Computed values

| compound | space group | system | theory | remark | result |
|---|---|---|---|---|---|
| process e⁻ + InH(NH₃) → In(NH₃)⁻ + H (DEA, gas phase, product anion as loosely associated fragments) | - | - | B2GP-PLYP-D3(BJ)//ωB97X-D3(BJ) | not checked against measurements | thermodynamic energy threshold E_thr at 0 K 2.37 eV |
| gas-phase reaction WO2Br2 + H2 → WO2HBr + HBr | - | - | transition-state theory on PBE0-D3(BJ) | not checked against measurements | log10(k_obs/s⁻¹) under pseudo-first-order conditions, 100 Pa co-reactant, 200 °C -10.8; log10(k_obs/s⁻¹) under pseudo-first-order conditions, 100 Pa co-reactant, 300 °C -8.2; log10(k_obs/s⁻¹) under pseudo-first-order conditions, 100 Pa co-reactant, 400 °C -6.4 |
| monoclinic HfO₂ | P2₁/c, monoclinic | cobalt hopping between interstitial positions, path: the lowest for long-range travel within one plane, charge 0 | PBEsol | not checked against measurements | migration energy barrier 2.14 eV |
| bare Mo(110) | - | C atom (bonded to H and 2 C, and to Mo of the surface; one of 4 alike) of intact adsorbed MgCp2, coverage 0.89 per nm² | r2SCAN ΔSCF on r2SCAN+rVV10 geometries | its lab check passed, but had no case like this; partly dissociated, with a bond stretched by over 18% | binding energy of the C 1s photoemission line (zero at the Fermi level, calibrated using one measured line) 283.79 eV |
| Ir(111) slab, initially bare, with Cl surface coverage of 3.9 atoms per square nanometre | - | 0.76 nm² cell | rev-vdW-DF2//r2SCAN+rVV10 | r2SCAN+rVV10 missed its lab check on level shifts | electron work function 5.10 eV; ΔΦ relative to the unmodified surface -0.66 eV |
| amorphous oxide with a metal composition of In:Ga:Zn = 3:2:1 | - | O atom (bonded to 3 In and 1 Ga; 2.74 Å from the defect) at interstitial H (charge +1; as a hydroxyl; nearest metals Ga at 2.4 Å, In at 2.6 Å, Zn at 2.6 Å, Ga at 2.8 Å and In at 3.1 Å) | HSE06 on r2SCAN geometries | such values missed their lab check; a learned potential made the glass | NQCC C_Q for ¹⁷O -2.63 MHz |
| Al(acac)I adsorbed on Al/Ir-terminated IrAl(110) | - | acac: acetylacetonate | rev-vdW-DF2 | - | shortest interfacial Al–Ir bond, adsorbate Al to surface Ir 2.41 angstrom; nearest-neighbor distance from adsorbate Al to surface Al 2.78 angstrom; shortest interfacial C–Al bond, adsorbate C to surface Al 2.36 angstrom; shortest interfacial C–Ir bond, adsorbate C to surface Ir 2.19 angstrom; shortest interfacial O–Al bond, adsorbate O to surface Al 1.89 angstrom; shortest interfacial I–Ir bond, adsorbate I to surface Ir 2.83 angstrom |
| wurtzite AlN co-doped with Be (4.17% of cation sites) and Sn (4.17% of cation sites) | - | stress-free, one quasi-random Al44Be2Sn2N48 cell | PBEsol | - | open-circuit longitudinal sound velocity along the c axis 10.37 km s⁻¹ |
| dissociation of adsorbed HI into adsorbed H and I on Si-terminated tetragonal WSi₂(112) | - | - | rev-vdW-DF2 | not checked against measurements | reaction energy at infinite separation of the adsorbed species -1.86 eV |
| reaction MoO₂ClI⁺(g) → MoO₂I(g) + Cl⁺(g) | - | - | ωB97M-V//ωB97X-D3(BJ) | not checked against measurements; includes a large, rough spin-orbit shift | 0 K dissociation energy 7.08 eV |
| 4H-SiC | - | Mg(Si)–V(Si), 4H polytype, charge +1, spin 3/2, on the quasi-cubic site of Si and the quasi-cubic site of Si, about C1 symmetry, nucleus: Si with 4 C at 1.86 to 1.88 Å, 1.86 Å from the atom with the most spin | r2SCAN on HSE06 geometries | a state with opposed spins is lower; the ground state is unsure; the isotropic part lacks core polarization | ²⁹Si a_iso 10.6 MHz; A_dip(²⁹Si) (A∥ = A_iso + 2A_dip) 0.50 MHz |
| the gas-phase ion-pair formation e⁻ + Ir(SiH3)(CO) → Ir(CO)⁺ + SiH3⁻ + e⁻ | - | - | CCSD(T)//ωB97X-D3(BJ) | not checked against measurements; includes a large, rough spin-orbit shift | thermodynamic energy threshold E_thr at 0 K 10.22 eV |